Calculated properties

Within r2SCAN with HSE06 band edges, F incorporated on the Se sublattice in tetragonal ZnBeSe2 [I-42d] is found to have a transition level above valence band (+1/-1) of 1.99 eV and a transition level below conduction band (+1/-1) of 1.62 eV.

The (010) facet of orthorhombic BaF3 [Pmmn] (F-terminated, with BaF beneath, from the bulk band edges) was studied in r2SCAN, where its ionization energy equals 8.14 eV.

The (001) surface of Ba3LaB24 [P4/mmm] (ending in Ba over B, 4 B, B, Ba, B, 4 B, B and Ba) was studied in r2SCAN, where its work function equals 2.07 eV.

Antisite Bi on the Sr sublattice in tetragonal SrBiS2F [P4/nmm] (defect formation energy minimized over growth conditions) was studied in r2SCAN+rVV10 with HSE06 band edges (remark: further charges may be stable; By its imaginary polar vibration the perfect crystal would distort at 0 K, and these numbers are for the undistorted form), where its formation energy with Fermi level at valence band top (charge +1) equals -0.73 eV and its formation energy with Fermi level at valence band top (charge 0) equals 0.49 eV.

Within r2SCAN, the (110) facet of cubic LaPt4In [F-43m] (terminated by half a plane of Pt, with LaPt2In beneath) is found to have a surface energy of 1.19 J/m2.

Within r2SCAN+rVV10, the (100) facet of cubic BaPtAs (As-terminated, with Ba beneath) is found to have an outer atoms move out from slab middle (As) of 0.11 Å.

Within r2SCAN+rVV10 with HSE06 band edges, Cl incorporated on the O sublattice in monoclinic C9H6CrO3 [P2_1/m] (4f site at (0.43, 0.06, 0.28)) is found to have a transition level above valence band (+1/0) of 1.62 eV, a transition level below conduction band (+1/0) of 2.55 eV, a transition level above valence band (0/-1) of 3.42 eV and a transition level below conduction band (0/-1) of 0.75 eV.

A neutral vacant Cd site in wurtz-stannite Ag2CdGeS4 (Cd-rich chemical potentials) was studied in r2SCAN, where its formation energy equals 3.00 eV.

The (0001) facet of rhombohedral ordered Y2AgGa0.5Al0.5 [R-3m] (Y-terminated, with Ga beneath) was studied in r2SCAN, where its work function equals 2.57 eV.

Within r2SCAN, the (100) surface of SnRuTe [P21/c] (ending in Sn over Ru) is found to have a tensile surface stress averaged over directions of 0.1 N/m.

Within r2SCAN, the (100) facet of monoclinic SrRuO3 [Cm] (Ru-terminated, with Sr beneath, from the bulk band edges) is found to have an electron affinity of 3.75 eV.

Within r2SCAN, monoclinic Cu2GeS3 is found to have a nearest neighbours (Ge–S) of 2.21 Å and a nearest neighbours (Cu–S) of 2.27 Å.